First-principles data

## amorphous SiBCN with 8% H (modelled as Si28B24N54C8H10), reaction B-C + H2O → B-OH + H-C of one molecule with one B-C bond, at one 1.61 Å bond picked as typical, with the attacked B bonded to 2 N and 1 C, and the leaving C to 1 B and 3 Si at angles of 102°, 110° and 132° to the bond, in the product
r²SCAN+rVV10 results
remark: the glass is a bond-switching model
distance from the attacked B to the leaving C: 2.80 Å
distance from the attacked B to the molecule's O: 1.38 Å
distance from the molecule's O to the transferred H: 2.41 Å
distance from the leaving C to the transferred H: 1.09 Å

## gaseous iPr-amd, name: the neutral radical of the N,N'-diisopropylacetamidinato ligand
ωB97M-V//ωB97X-D3(BJ) results
remark: not checked against measurements
vertical ionization energy: 8.68 eV
adiabatic ionization energy (the cation is rearranged): 5.51 eV
vertical electron affinity: 1.73 eV
anion vertical detachment energy: 2.02 eV

## a-InGaZnO4 model prepared by cooling at 270 K/ps, O atom (neighbours Ga at 1.83 Å (which has 4 O), Ga at 1.85 Å (4 O), In at 2.30 Å (3 O); 2.96 Å from the defect) at an O vacancy holding one H (charge -1; as H on metal; the missing O was bonded to 2 In and 1 Zn; nearest metals In at 1.9 Å, In at 2.0 Å, In at 2.6 Å, Ga at 3.2 Å and Ga at 3.3 Å)
LAK on r²SCAN geometries results
remark: such values missed their lab check; a learned potential made the glass; metals trap two of the electrons, and in HSE06 such forms are almost never as stable as charge +1; includes a lasting rearrangement of the glass
quadrupole coupling C_Q of ¹⁷O: 5.13 MHz
field-gradient asymmetry η: 0.72

## Ta((CH3)3CN)(N(CH3)2)3 adsorbed on Al-terminated Al3Ta(110) precovered with 15.1 H per nm², 1.86 nm² cell
RPBE//rev-vdW-DF2 results
remark: the same calculation in rev-vdW-DF2 missed its lab check on clean surfaces; it binds differently on the clean surface
change in adsorption energy from the clean surface (positive if weaker): 0.72 eV

## bare Ru(0001) surface, reaction tBuCOOH → C5H9O2* + H* (by C-H scission; tBuCOOH = pivalic acid), 1.01 nm² cell, gas at 10 Pa
transition-state theory on optB88-vdW//r²SCAN+rVV10 results
remark: r2SCAN+rVV10 missed its lab check on sticking probabilities; assumes that the H is carried off; with estimated vibrations
log10 of the net rate per site in s⁻¹, ignoring competing reactions (150 °C): 1.7
log10 of the net rate per site in s⁻¹, ignoring competing reactions (250 °C): 1.4
log10 of the net rate per site in s⁻¹, ignoring competing reactions (350 °C): 1.1
log10 of the net rate per site in s⁻¹, ignoring competing reactions (450 °C): 1.0

## gaseous GeCl2(SMe2), name: dichloro(dimethyl sulfide)germanium
ωB97X-D3(BJ) results
shortest Ge-Cl distance (center to ligand): 2.227 Å
longest Ge-Cl distance (center to ligand): 2.240 Å
Ge-S distance: 2.529 Å
Cl-Ge-Cl angle: 99 degrees
smallest Cl-Ge-S angle: 88 degrees
largest Cl-Ge-S angle: 91 degrees

## decomposition of adsorbed PtO(acac) to adsorbed Pt(acac) and an adsorbed O atom on Pt(111), acac: acetylacetonate
RPBE//rev-vdW-DF2 results
activation barrier from the adsorbed reactant: 0.10 eV

## non-crystalline SiO2 with 4.1 surface OH groups per square nanometer, hexafluoroacetylacetone (enol) adsorbed, 1.45 nm² cell, gas at 10 Pa
transition-state theory on ωB97M-V//r²SCAN+rVV10 results
remark: not checked against measurements; one patch of a glass that a learned potential made; the slab has a lower form
log10 of the equilibrium fractional coverage by the intact molecule, ignoring reactions (250 °C): -6.4

## amorphous mixed oxide of indium, gallium and zinc in the atomic proportions 2:2:1, In atom (bonded to 6 O at 2.09 to 2.32 Å), defect-free, quenched sample 5
r²SCAN with semicore states results
remark: such values missed their lab check, which had only other elements; a learned potential made the glass; the sign means little, as η is near 1
quadrupole coupling C_Q of ¹¹⁵In: 137 MHz

## atomic F adsorbed on hydroxylated α-Al2O3(1-102), with 4.1 terminal OH and 4.1 bridging OH per nm², coverage 0.82 per nm²
r²SCAN+rVV10 results
remark: a bond of the surface opens
shortest bond from adsorbate F to surface Al: 1.73 Å
shortest hydrogen bond (O-H···F, from the surface's H to the acceptor): 1.91 Å

## the gas-phase dissociative ionization e⁻ + SiOF(OH) → SiF(OH)⁺ + O + 2 e⁻
B2GP-PLYP-D3(BJ)//ωB97X-D3(BJ) results
remark: not checked against measurements
thermochemical threshold energy at 0 K: 15.25 eV

## HfO2(-111) (monoclinic, clean surface), surface Hf atom (bonded to 6 O, and to Cl of the adsorbate; 1.3 Å below the adsorbate-free surface's top heavy atom; one of 2 alike) beside reacted Cl2 (split into Cl (on O) and Cl (on Hf)), coverage 0.76 per nm²
HSE06 ΔSCF on r²SCAN+rVV10 geometries results
remark: its lab check passed, but had no case like this; other products may be lower; less sure for a transition metal in a compound
core-level Hf 4f7/2 binding-energy shift (relative to the substrate's own line): 0.15 eV

## cleavage of the Ge–Si bond by HF in water for the GeH(SiH3)F-SiH3 cluster model of SiGe, 3 further explicit waters, etchant at 1 mol/L, associative path
PBE0-D3(BJ)/SMD//B3LYP-D4 results
remark: this method missed its lab check
Gibbs energy of the reactant complex relative to the separated reactants (25 °C): 25.8 kJ/mol
Gibbs energy of the intermediate relative to the separated reactants (adduct, 25 °C): 40.2 kJ/mol
Gibbs energy of the second transition state relative to the separated reactants (Ge-Si breaks and H transfer, 25 °C): 154.2 kJ/mol
Gibbs energy of the product complex relative to the separated reactants (25 °C): 14.3 kJ/mol

## zinc blende AlAs in F-43m, cubic, H_i defect, charge +1, no free-carrier scattering
HSE06 (partly with r²SCAN force constants) + T-matrix and Boltzmann transport results
remark: the same calculation in r2SCAN missed its lab check on dopants that give free carriers; the defect's scattering is probably a little low; rough, as an atom is too loosely held to be harmonic
lattice thermal conductivity at 300 K (1e17 defects/cm³): 99.5 W/(m K)
lattice thermal conductivity at 300 K (1e18 defects/cm³): 95.1 W/(m K)
lattice thermal conductivity at 300 K (1e19 defects/cm³): 73.6 W/(m K)
lattice thermal conductivity at 300 K (1e20 defects/cm³): 33.7 W/(m K)
lattice thermal conductivity at 300 K (1e21 defects/cm³): 10.5 W/(m K)

## amorphous TiO2 with 4.1 OH per nm², reaction O-[C3H9Si]* + Hf(NMe2)4 → O-Hf(NMe2)3* + [C3H9Si]NMe2 (Hf(NMe2)4 = tetrakis(dimethylamido)hafnium) at a full inhibitor layer of (dimethylamino)trimethylsilane (bound by SiMe3(NMe2) + H* → SiC3H9* + C2H7N; 3.4 per nm²), less one molecule per cell,, 1.46 nm² cell, gas at 10 Pa
transition-state theory on r²SCAN+rVV10 results
remark: not checked against measurements; an unconfirmed saddle; one patch of a glass that a learned potential made; with estimated vibrations
log10 of the net rate per site in s⁻¹, ignoring competing reactions (150 °C): -18.7
log10 of the net rate per site in s⁻¹, ignoring competing reactions (250 °C): -16.3
log10 of the net rate per site in s⁻¹, ignoring competing reactions (350 °C): -14.7

## A-type La2O3, Cu_i defect
r²SCAN with HSE06 band edges results
remark: a further charge may be stable; a lower state may be missing
highest stable charge: 3 e
lowest stable charge: -1 e